Hg4Ni (Im-3m), at 4.5 GPa by DFT (r2SCAN) -> unit-cell edge length a 5.984 Å, ρ_calc 13.35 g/cm3, ⟨dNN⟩ 2.591 Å, shortest center-to-vertex distance in the Ni coordination polyhedron 2.591 Å, maximum distance from Ni to its first-shell neighbors 2.591 Å, change in cell volume -5.517 % [experiment: Hg4Ni (cI10, Im-3m) at ambient pressure: a = 6.01 Å]
antifluorite Na2S (Fm-3m) by DFT (PBE) -> unit-cell edge length a 6.559 Å, ρ_calc 1.837 g/cm3, ⟨dNN⟩ 2.840 Å, shortest center-to-vertex distance in the Na coordination polyhedron 2.840 Å, maximum distance from Na to its first-shell neighbors 2.840 Å [experiment: a = 6.539 Å (antifluorite), density = 1.856 g/cm³ (cubic, 287 K)]
Sn2Cu3Co3 (Amm2), -1.5% biaxial strain in the (001) plane by DFT (PBEsol) -> unit-cell edge length a 4.162 Å, lattice constant b 5.259 Å, lattice parameter c 9.304 Å, ρ_calc 9.864 g/cm3, ⟨dNN⟩ 2.521 Å, shortest center-to-vertex distance in the Sn coordination polyhedron 2.606 Å
SnHfSr2Se6 (P4/mmm), at 2.5 GPa by DFT (PBEsol) -> unit-cell edge length a 7.259 Å, lattice parameter c 5.111 Å, ρ_calc 5.835 g/cm3, ⟨dNN⟩ 2.763 Å